{"formula": "AlSb", "case": "Ti_Al, 1 × 10^20 defects per cm^3, each with charge -1 and 2 unpaired electrons, no phonon scattering by free carriers", "xc": "PBEsol (partly with r2SCAN force constants) + T-matrix and Boltzmann transport", "remark": "the same calculation in r2SCAN missed its lab check on dopants that give free carriers; the defect's scattering is probably a little low; leaves out scattering by the defect's spin or reorientation", "lattice contribution to the thermal conductivity at 200 K [W/(m·K)]": 30.6, "lattice contribution to the thermal conductivity at 400 K [W/(m·K)]": 16.9, "lattice contribution to the thermal conductivity at 600 K [W/(m·K)]": 11.6}
{"formula": "beta-Si₃N₄", "sg": "P6₃/m, #176", "case": "Se_N, site: N 2c (3-fold axis), charge state: -1, 1E20 defects/cc, w/o free-carrier scattering, directional avg.", "xc": "HSE06 (partly with r2SCAN force constants) + T-matrix and Boltzmann transport", "remark": "the same calculation in r2SCAN missed its lab check on dopants that give free carriers; the defect's scattering is probably a little low; may not be converged in the phonon mesh; this method makes the pure crystal's conductivity far too high", "lattice contribution to the thermal conductivity at 200 K [W/(m·K)]": 103, "lattice contribution to the thermal conductivity at 400 K [W/(m·K)]": 59.2, "lattice contribution to the thermal conductivity at 600 K [W/(m·K)]": 43.7}
{"formula": "InP", "case": "Ptᵢ, electrically neutral, 1x10^20 defects/cc", "xc": "PBEsol (partly with r2SCAN force constants) + T-matrix and Boltzmann transport", "remark": "the same calculation in r2SCAN missed its lab check; from a small supercell, whose images affect the defect strongly; rough, as an atom is too loosely held to be harmonic", "lattice contribution to the thermal conductivity at 200 K [W/(m·K)]": 13.9, "lattice contribution to the thermal conductivity at 400 K [W/(m·K)]": 9.13, "lattice contribution to the thermal conductivity at 600 K [W/(m·K)]": 6.89}
{"formula": "ZnTe", "sg": "F-43m", "case": "As on Te's site, charge -1, no free-carrier scattering, 1e20 defects/cm³", "xc": "HSE06 (partly with r2SCAN force constants) + T-matrix and Boltzmann transport", "remark": "the same calculation in r2SCAN missed its lab check on dopants that give free carriers; the defect's scattering is probably a little low", "lattice contribution to the thermal conductivity at 200 K [W/(m·K)]": 24.8, "lattice contribution to the thermal conductivity at 400 K [W/(m·K)]": 11.6, "lattice contribution to the thermal conductivity at 600 K [W/(m·K)]": 7.07}